First-principles data

With PBEsol on HSE06 geometries, we obtain for a Ge dangling bond (backed by three Ge) (charge -1; 1.1 Å into the Ge from the interface; nearest its centre are Ge at 0.0 Å, Ge at 2.5 Å and Ge at 2.6 Å) in a stack of GeO2 on Ge(001) (remark: atoms' shifts narrowly missed their lab check; one small model of the interface) an initial-state Ge 2p binding-energy shift caused by the defect (one atom 0.0 Å from the defect's centre) of -0.61 eV, an initial-state Ge 2p binding-energy shift caused by the defect (one atom 2.5 Å from the defect's centre) of -0.39 eV, an initial-state Ge 2p binding-energy shift caused by the defect (mean over 2 atoms 2.6 Å from the defect's centre) of -0.41 eV, an initial-state O 1s binding-energy shift caused by the defect (one atom 2.9 Å from the defect's centre) of -0.11 eV, an initial-state O 1s binding-energy shift caused by the defect (one atom 3.2 Å from the defect's centre) of -0.12 eV and an initial-state Ge 2p binding-energy shift caused by the defect (one atom 3.2 Å from the defect's centre) of -0.12 eV.